Simulation summary

zinc blende Si0.5Ge0.5 (F-43m, no. 216), Fe substituting for Si, an ordered alloy, charge -2, spin 2, about Td symmetry, nucleus: Ge with 4 Si at 2.39 to 2.40 Å, 9.92 Å from the atom with the most spin, mean of 12 alike
functional: HSE06 hybrid DFT
remark: the isotropic part lacks core polarization
isotropic ⁷³Ge hyperfine constant: 1.14 MHz
anisotropic ⁷³Ge hyperfine coupling constant b (A∥ = a + 2b): -0.06 MHz

wurtzite AlN, B substituting for Al adjacent to B substituting for Al, charge +1, spin 1/2, about C1 symmetry, nucleus: Al with 4 N at 1.85 to 1.96 Å, 1.96 Å from the atom with the most spin
functional: r2SCAN on HSE06 geometries
remark: the isotropic part lacks core polarization
²⁷Al isotropic hyperfine coupling constant: -24.9 MHz
axial part b of the aluminum-27 hyperfine interaction (A∥ = A_iso + 2b): 0.88 MHz

Si3Ge (space group P-4m2) with 12.5% of the Ge atoms replaced by Tl (1.5×10²¹ cm⁻³), ordered alloy, neutral dopants in a periodic supercell, undoped r2SCAN lattice parameters, without SOC
functional: TASK on r2SCAN geometries
remark: not checked against measurements
retained spectral weight (unfolded band, Fermi surface): 63 %
fraction of the band's weight on thallium at the Fermi surface: 14 %
host band weight on the substitution site before doping (at the Fermi surface): 4.3 %

reaction Ru(CH3C(CH)CHC(CH2)CH3)* → Ru* + CH3C(CH)CHC(CH2)CH3* on Ru(10-15) precovered with 13.3 O per nm², cell cross-section 1.35 nm^2
functional: RPBE//rev-vdW-DF2
remark: this method puts whole depositions too far uphill; the layer rearranges into a higher form than its reference, and a lower one may exist; the search may have missed a lower arrangement of the layer
reaction energy relative to isolated adsorbed species, without coadsorbate interactions: 1.94 eV

H3PO4-assisted hydrolysis of the Si-H bond of Si(OSiH3)(SiH3)2-H in aqueous solution (cluster model of silicon's native oxide), associative pathway, 3 additional explicit waters, etchant concentration 1 mol/L
functional: ωB97M-V/C-PCM//B3LYP-D4
remark: this method missed its lab check
Gibbs free energy of the reactant complex relative to the separated reactants at 25 °C: 32.2 kJ mol⁻¹
free energy of the Si–O bond-forming transition state TS1 relative to the isolated reactants at 25 °C: 90.9 kJ mol⁻¹
ΔG for forming the first intermediate, an adduct, from the separate reactants at 25 °C: 85.2 kJ mol⁻¹
Gibbs free energy of the second intermediate (adduct) relative to the separated reactants at 25 °C: 104.1 kJ mol⁻¹
Gibbs energy of the third transition state relative to the separated reactants (Si-H breaks and 2 H transfers, 25 °C): 115.3 kJ/mol
Gibbs free energy change from the separated reactants to the product complex at 25 °C: -45.6 kJ mol⁻¹

gas-phase dissociation YH(OEt)2 → YH(OEt) + OEt
functional: CCSD(T)//ωB97X-D3(BJ)
remark: not checked against measurements; a structure keeps a stray imaginary mode
bond strength (BDE, 0 K): 5.04 eV

zirconium carbide (ZrC) (Fm-3m, no. 225), dissolved Ir, Δμ_i ≤ 0 and vacancy E_f ≥ 0 as the only bounds on the rich limits, no limits from other compounds
functional: PBEsol on r2SCAN geometries
remark: the same calculation in r2SCAN missed its lab check
activation energy for C-vacancy-mediated diffusion at equilibrium under Zr-rich conditions, referenced to the most stable site: 2.70 eV
equilibrium activation energy Q for diffusion via C vacancies in the C-rich limit, measured from its lowest-energy site: 5.61 eV

ligand-exchange pathway from MoH(O)2Br + SiH4 to MoH2(O)2 + SiH3Br in the gas phase
functional: PBE0-D3(BJ)//ωB97X-D3(BJ)
remark: not checked against measurements
reaction enthalpy ΔH_r (298 K): 71.7 kJ mol⁻¹

hexagonal GaN, S substituting for N adjacent to Ca substituting for Ga, ground-state configuration in each charge state
functional: HSE06 hybrid DFT
remark: not checked against measurements
lowest principal value of the force dipole tensor at defect charge q = +1, Fermi level at the top of the valence band (positive when it dilates the crystal): 21.1 eV
elastic dipole tensor, middle principal component, q = +1, E_F at VBM, positive if the defect expands the lattice: 31.8 eV
P_1 in the +1 charge state for E_F = E_v (elastic dipole principal values ordered P_1 ≥ P_2 ≥ P_3, positive for dilatation of the crystal): 32.2 eV

the gas-phase protolysis Ru(MeCp)2 + CH3OH → Ru(CH3O)(MeCp) + MeCpH, MeCpH: 1-methylcyclopentadiene
functional: ωB97X-D3(BJ)
ΔS of reaction at 1 bar and 298 K: 47.4 J/(mol K)
change in zero-point energy on reaction: -4.7 kJ mol⁻¹

bare monoclinic ZrO2(-111), Si atom (in CH3Cl2Si; bonded to C and 2 Cl, and to O of the surface) of reacted SiMeCl3 (split into CH3Cl2Si (on O and Zr) and Cl (on Zr)), coverage 0.75 per nm²
functional: HSE06 ΔSCF on r2SCAN+rVV10 geometries
remark: its lab check passed, but had no case like this; other products may be lower
E_B(Si 2p3/2) (adsorbate-free surface E_vac = 0, calibrated to one experimental line): 108.14 eV

amorphous-phase In2O3, O atom (bonded to 4 In; 2.90 Å from the defect) at an O vacancy (charge +2; the missing O was bonded to 3 In; nearest metals In at 2.3 Å, In at 2.3 Å, In at 2.6 Å, In at 3.0 Å and In at 3.5 Å)
functional: r2SCAN meta-GGA
remark: such values missed their lab check; a learned potential made the glass; includes a lasting rearrangement of the glass
C_Q(¹⁷O): -2.78 MHz
EFG asymmetry parameter η: 0.69

neutral complex [Hg(C2H3O2)(OH)(H2O)2] in water, seesaw, singlet, ligand bound by 1 carboxyl O; ligand, in any protonation state: acetate
functional: B3LYP-D4/C-PCM with 12 explicit outer waters
mean coordination bond length ⟨Hg–O(carboxyl)⟩: 2.072 angstrom
average Hg–O distance to the hydroxo ligands: 2.021 angstrom
Hg–water bond distance (avg.): 2.729 angstrom
total number of HBs donated to the outer solvating waters: 5
number of hydrogen bonds accepted from outer-sphere water molecules: 5

gaseous Mg(SMe)2, name: bis(methanethiolato)magnesium
functional: binary-encounter-Bethe (BEB) theory on G0W0 levels//ωB97X-D3(BJ)
remark: not checked against measurements
Maxwellian EII rate coefficient at kT_e = 2 eV: 1e-15 m³/s
Maxwellian EII rate coefficient at kT_e = 3 eV: 6.7e-15 m³/s
Maxwellian EII rate coefficient at kT_e = 5 eV: 3.6e-14 m³/s
Maxwellian EII rate coefficient at kT_e = 10 eV: 1.5e-13 m³/s

SiO2/Si(001) interface with a nearby oxygen vacancy, 0.0 Å into the Si from interface 1, total charge 0, reaction: among the atoms of Si-Si + HCl, a step that breaks Si-Si and Cl-H and forms Si-H, Si-H and Si-Cl
functional: r2SCAN+rVV10 + transition-state theory with a kT/h prefactor
remark: one path at one site in one model; a more direct path may be much lower; not checked against measurements
base-10 logarithm of the zero-point-corrected forward rate in s⁻¹ at 125 °C: -0.2
base-10 logarithm of the zero-point-corrected forward rate in s⁻¹ at 400 °C: 5.4
base-10 logarithm of the reverse rate constant (s⁻¹) including zero-point energy at 125 °C: 7.0
base-10 logarithm of the reverse rate constant (s⁻¹) including zero-point energy at 400 °C: 9.6

Ga-Zn-O in the amorphous phase (Ga:Zn at. ratio 2:1), Ga atom (bonded to 4 O; 3.31 Å from the defect) at interstitial H (charge -1; as H on metal; nearest metals Ga at 1.6 Å, Zn at 1.9 Å, Ga at 3.0 Å, Ga at 3.3 Å and Ga at 3.6 Å)
functional: LAK on r2SCAN geometries
remark: such values missed their lab check; a learned potential made the glass; usually not the lowest form at this charge; includes a lasting rearrangement of the glass
⁷¹Ga QCC (C_Q): 20.1 MHz

aqueous ligand substitution [Zr(OH)4(H2O)2] + C7H6O3 → [Zr(C7H5O3)(OH)3(H2O)2] + H2O, ligand, in any protonation state: salicylate
functional: LC-ωPBE-D3(BJ)/SMD//B3LYP-D4 with no outer waters
remark: not checked against measurements, and ωB97M-V/SMD's mean absolute error on binding constants is 9.3 log units
logarithmic equilibrium constant log K at 25 °C: 6.6

reaction Al(CH3CH(CH2)CH3)(EtCp)* → Al(CH3CH(CH2)CH3)* + (EtCp)* on Al-terminated Ni2Al3(10-11)
functional: harmonic transition-state theory on rev-vdW-DF2
remark: this method missed its lab check on barriers; an adsorbate's ring lies on the surface, and has nearly left its metal; no saddle, as the path falls straight to the products
lg(k_fwd/s⁻¹) at 200 °C: 10.9
lg(k_fwd/s⁻¹) at 300 °C: 11.3
lg(k_fwd/s⁻¹) at 400 °C: 11.6

amorphous InGaZnO4 with 6.9 OH per nm², C atom (in C4H12N2Sn; bonded to 3 H and N; one of 4 alike) of the adsorbed product of the step O-H* + O-Sn(NMe2)3* → (O)2Sn(NMe2)2* + HNMe2 (earlier: Sn(NMe2)4 binds at O-H and loses NMe2 as HNMe2), coverage 0.86 per nm²
functional: r2SCAN ΔSCF on r2SCAN+rVV10 geometries
remark: not checked against measurements; one small patch, and a learned potential made the glass; the surface is metastable, as it has a lower form; the product may have lower forms
C 1s binding energy shift with respect to C bound to 3 H and one N in gas-phase TDMASn: -1.02 eV
initial-state C 1s binding-energy shift vs. C bound to 3 H and N in gas-phase TDMASn: -0.24 eV
final-state effect in the C 1s core-level binding energy shift with respect to C coordinated to 3 H and N in gas-phase TDMASn: -0.78 eV

tetragonal (P42/nmc) HfO2 with Mg on 3.12% of the cation sites and Ta on 6.25% of the cation sites, stress-free, one quasi-random Hf29Ta2MgO64 cell
functional: r2SCAN+rVV10
remark: not checked against measurements
smallest pseudocubic lattice constant: 5.041 angstrom
intermediate pseudocubic lattice constant: 5.045 angstrom
longest pseudocubic lattice parameter: 5.182 angstrom

amorphous In-Ga-Zn-O (In:Ga:Zn = 2:1:1), metal with a share of the trapped electrons at interstitial H (charge -1; with two electrons trapped on metals)
functional: r2SCAN ΔSCF
remark: not checked against measurements; a learned potential made the glass; without the cell's charged background, about 0.2 eV higher per unit of positive charge; most sites may ionize in a larger cell; some sites aren't minima in HSE06; most sites include a lasting rearrangement of the glass; most sites are probably less stable than at charge +1
In 3d BE shift vs. the defect-free film's In mean (average of 45 In sites): -0.39 eV
minimum In 3d core-level binding-energy shift over 45 In sites (relative to the In mean in the defect-free film): -0.96 eV
highest indium 3d binding-energy shift among the 45 sites occupied by indium, with that element's mean in the defect-free film taken as zero: 0.18 eV
In 3d BE shift vs. the defect-free film's In mean (average of the 10 sites with 3 O as bonded neighbors): -0.29 eV
In 3d BE shift vs. the defect-free film's In mean (average of the 24 sites with 4 O as bonded neighbors): -0.39 eV
In 3d BE shift vs. the defect-free film's In mean (average of the 11 sites with 5 O as bonded neighbors): -0.50 eV

zinc blende GaAs (F-43m, no. 216), Mo substituting for Ga, charge -1, atom: As with 1 Mo at 2.44 Å and 3 Ga at 2.45 Å, 2.4 Å from the defect
functional: PBEsol ΔSCF on r2SCAN geometries
remark: such values missed their lab check; one k-point can split like atoms by about 0.3 eV
As 3d XPS chemical shift relative to the defect-free host: -0.54 eV

(0001) GaN capped with Al2SiO5, N atom (bonded to 3 Ga at 1.85 to 1.86 Å; 0.0 Å from the defect's centre; 1.1 Å into the GaN from the interface at the N face (000-1) of GaN) at an N dangling bond (backed by three Ga) (charge -1; 1.1 Å into the GaN from the interface at the N face (000-1) of GaN) in a stack
functional: r2SCAN ΔSCF on HSE06 geometries
remark: atoms' shifts narrowly missed their lab check; one small model of the interface
N 1s CLS vs. the mean BE in the defect-free GaN interior: -1.65 eV

α-cristobalite SiO2(101) with 4.9 single silanols per nm², reaction Ge-O-H* + Ti(OMe)4 → Ge-O-Ti(OMe)3* + MeOH (next cycle's ligand exchange; following O-H* + GeCl4 → O-GeCl3* + HCl and then O-GeCl3* + H2O → O-GeCl2(OH)* + HCl and then O-GeCl2(OH)* + H2O → O-GeCl(OH)2* + HCl and then O-GeCl(OH)2* + H2O → O-Ge(OH)3* + HCl; the grafted Ge is bonded to one O of the surface), 1.63 nm² cell
functional: r2SCAN+rVV10
length of the new titanium–oxygen bond in the reaction product: 1.83 angstrom

HfZrO4 (Pc), N on O's site, on the O site with 1 Hf + 2 Zr neighbours at a mean 2.11 Å, net spin 0 μB at charge +3 and 1 μB at charge +2, in a metastable form at charge +2
functional: r2SCAN meta-GGA
remark: it has rearranged away from the named sites; such energies were too low in their lab check
vertical photoluminescence energy for electron capture at charge +3: 0.24 eV

[Sn(C2H4NO2)(OH)5]²⁻(aq), octahedral, singlet, ligand bound by 1 amine N; ligand, in any protonation state: glycinate
functional: B3LYP-D4/C-PCM with no outer waters
Sn–N(amine) distance: 2.329 angstrom
shortest Sn–O(hydroxide) distance: 2.065 angstrom
longest Sn–OH bond length: 2.084 angstrom

In-Zn-O in the amorphous phase (In:Zn at. ratio 5:1), random atom, no defects
functional: r2SCAN ΔSCF
remark: not checked against measurements; a learned potential made the glass
avg. ΔBE(O 1s) (56 sites, vs. mean O BE of the defect-free film): -0.02 eV
O 1s core-level binding energy shift relative to the O average in the defect-free film (minimum over 56 sites): -0.78 eV
XPS binding-energy shift of O 1s from the oxygen average in the defect-free film (highest value among 56 sites): 0.57 eV
dispersion (1 s.d.) of oxygen 1s core-level shifts among 56 sites: 0.30 eV
chemical shift of the O 1s binding energy with respect to its average in the defect-free film, averaged over the 3 O atoms bound to 2 In and 2 Zn: -0.08 eV
O 1s BE shift vs. the defect-free film's O mean (average of the 17 sites with 3 In as bonded neighbors): -0.17 eV

gas-phase silylation reaction IrCl(CO)3 + SiH2Cl2 → Ir(SiHCl2)(CO)3 + HCl
functional: r2SCAN-D4//ωB97X-D3(BJ)
remark: not checked against measurements
relative enthalpy ΔH of the singlet TS in step 2 of 2 at 298 K (separated reactants as zero): 31.1 kJ mol⁻¹

germanium (100) surface in the 2×1 reconstruction with one hydrogen atom at each end of every dimer, etch step (*Ge)2GeI2 + HI(g) → (*Ge)GeI3 + *GeH (HI breaking the Ge-Ge back bond; once the site has reacted with 1 HI), supercell cross-section 1.28 nm²
functional: rev-vdW-DF2//r2SCAN+rVV10
remark: r2SCAN+rVV10 missed its lab check on barriers; a lower path may exist
reaction barrier measured from the adsorbed initial state: 1.08 eV
ΔE_TS vs. isolated reactants: 0.81 eV
activation energy of the reverse reaction: 1.26 eV
overall energy barrier (largest rise from any state to a later one): 1.08 eV

beta-Si3N4 (P63/m), C on Si's site next to a vacancy of N, on the N site with 3 Si neighbours at a mean 1.74 Å, net spin 1 μB at charge 0 and 0 μB at charge -1, in a metastable form at charge 0
functional: HSE06 hybrid DFT
(−/0) charge transition level above the VBM: 3.53 eV
(−/0) charge transition level below the CBM: 2.23 eV

Pca2₁ ZrO2 with 6.25% Ca on cation sites, compensated by vacancies on 3.12% of O sites, 0% biaxially strained (111) film, disorder represented by a single Zr30Ca2O62 SQS, concerted polarization flip via Pbcm as the oxygens pass between cations from one side of their plane to the other
functional: r2SCAN+rVV10
remark: not checked against measurements; the polar phase is strongly distorted
polarization reversal barrier: 153.1 meV per formula unit
ΔE(reversed − initial), same dopant site occupancy: 9.6 meV per formula unit
P_sp (half the switching charge along c): 76.8 μC cm⁻²
out-of-plane P_s: 44.5 μC cm⁻²

ZrSSe (Se-Zr-S from the bottom) on GaSe bilayer in AbbA CaB stacking, stacking listed bottom to top, anions in uppercase, layers strained to a common in-plane lattice constant
functional: r2SCAN+rVV10
remark: not checked against measurements
stacking energy ΔE referenced to AbbA BcA: 12.27 meV per unit cell
vdW gap d_vdW (atomic plane to atomic plane): 3.267 angstrom
electrostatic potential offset between vacuum plateaus (top minus bottom): 71.1 mV
rigid-layer shear mode frequency: 12.3 cm-1
interlayer breathing mode frequency in the rigid-layer approximation: 28.3 cm-1
Δn_e transferred from the lower to the upper layer: 0.08 ×10¹² cm⁻²